DFT results

## Ni5PdPtCo (space group #123)
r²SCAN results
magnetic moment: 0.80 μ_B/atom

## VMnInF6 (space group #149), (11-20) surface plane, thickness t = 5.5 Å
HISS results
magnetic moment: 0.78 μ_B/atom

## CrSrBaO4 (space group #11), (010) surface plane, thickness t = 14.4 Å
r²SCAN results
magnetic moment: 0.29 μ_B/atom

## MnS2 (manganese disulfide) (space group #186)
HSE06 results
magnetic moment: 1.00 μ_B/atom

## MoMgF6 (space group #12), two-dimensional crystal, 2-layer-thick film
r2SCAN+D3(BJ)-ATM results
magnetic moment: 0.25 μ_B/atom

## YMnFeGe2 (space group I-4m2), (100) surface, 7.8 Å film
MS-B86bl results
magnetic moment: 1.11 μ_B/atom

## Heusler InCu2Mn, (110) surface plane, thickness t = 4.3 Å
AM05 results
magnetic moment: 1.02 μ_B/atom

## AlGaCo2 (space group #225), (110) surface plane, thickness t = 4.0 Å
r²SCAN results
magnetic moment: 0.67 μ_B/atom

## Au9MnHf2 (space group #123)
N12 results
magnetic moment: 0.35 μ_B/atom

## NiF3 (nickel trifluoride) (space group #148), (11-20) surface plane, thickness t = 4.8 Å
vdW-DF results
magnetic moment: 0.25 μ_B/atom

## CrSnInF6 (space group #143), two-dimensional crystal, 1 ML
r2SCAN+rVV10 results
remark: doubtful
magnetic moment: 0.33 μ_B/atom

## NiCo3Pd2Fe2Mn4 (space group #107)
r²SCAN results
magnetic moment: 2.36 μ_B/atom

## Co3Ir2 (space group #139), (110) surface plane, thickness t = 7.5 Å
GAM results
magnetic moment: 1.32 μ_B/atom

## Pt2CoFe (space group #8), (010) surface plane, thickness t = 5.4 Å
HSE06 results
magnetic moment: 1.60 μ_B/atom

## half-Heusler BiNiHo
PBEsol+SOC results
magnetic moment: 1.23 μ_B/atom

## Co3RhRu2 (space group #156), (11-20) surface plane, thickness t = 5.2 Å
r²SCAN results
magnetic moment: 1.21 μ_B/atom